DFT results

r2SCAN+rVV10 gives Ba2GeSe2S2 (P21/m) a hydrostatic pressure coefficient of the energy gap of -10.6 meV/GPa, a calculated ∂E_g/∂(ln V) of 0.36 eV, a calculated derivative of the smallest direct gap with respect to ln V of 0.36 eV and a B of 33.7 GPa.